Calculated properties

With r²SCAN+rVV10, we obtain for a vacuum-separated ZrO2 (101) slab containing 8 cation planes and constructed from the non-centrosymmetric orthorhombic structure (space group Pca2_1) (polar c axis, coverage of 3 H2O per 37 Å² on each face) (remark: not checked against measurements; it may have no barrier to the lower form; only metastable) a mean bond length in cation layer 1 (counted from the polarization's positive face) of 2.148 Å, a mean bond length in cation layer 2 (counted from the polarization's positive face) of 2.137 Å, a mean bond length in cation layer 3 (counted from the polarization's positive face) of 2.145 Å, a mean bond length in cation layer 4 (counted from the polarization's positive face) of 2.136 Å, a mean bond length in cation layer 5 (counted from the polarization's positive face) of 2.142 Å and a mean bond length in cation layer 6 (counted from the polarization's positive face) of 2.134 Å.
With r²SCAN+rVV10, we obtain for a freestanding (011)-oriented antipolar Pbca Hf0.5Zr0.5O2 thin film with a thickness of 3 cation layers (indices based on a 10.0 × 5.2 × 5.1 Å unit cell, layered Hf/Zr ordering, bare surfaces) (remark: not checked against measurements; the film left that phase as it relaxed, and what it became depends on the search) a mean bond length in cation layer 1 (counted from the face with the higher vacuum level) of 2.068 Å, a mean bond length in cation layer 2 (counted from the face with the higher vacuum level) of 2.086 Å and a mean bond length in cation layer 3 (counted from the face with the higher vacuum level) of 2.059 Å.
Calculations on an unsupported 3-cation-layer HfO2 (101) slab cleaved from the tetragonal P42/nmc phase (4 adsorbed H2O per face per 45 Å² surface unit cell, indices based on a 3.6 × 3.6 × 5.2 Å unit cell) with r²SCAN+rVV10 (remark: not checked against measurements; it may have no barrier to the lower form; only metastable) yield a mean bond length in cation layer 1 (counted from the surface, mean of both faces) of 2.114 Å and a mean bond length in cation layer 2 (counted from the surface, mean of both faces) of 2.134 Å.